Compound; Space group; System; Functional; Remark; Integrated spin magnetization in the atom's Voronoi volume [electrons]
ferroelectric orthorhombic HfO2; -; silicon–yttrium complex (Si_{Hf}–Y_{Hf}), charge 0, spin 1/2, about C1 symmetry, nucleus: Hf with 7 O at 1.99 to 2.24 Å, 1.99 Å from the atom with the most spin; PBEsol on HSE06 geometries; "a lower, rearranged state exists; the electron may be partly the host's own"; -0.009
4H-SiC; P63mc; Si on C's site next to vanadium (V, which isn't a vacancy) on Si's site, 4H polytype, charge -1, spin 1, on the quasi-cubic site of C and the quasi-cubic site of Si, about C3v symmetry, nucleus: Si with 3 Si at 2.17 to 2.18 Å and 1 V at 2.28 Å, part of the defect, 2.28 Å from the atom with the most spin; PBEsol on HSE06 geometries; -; 0.021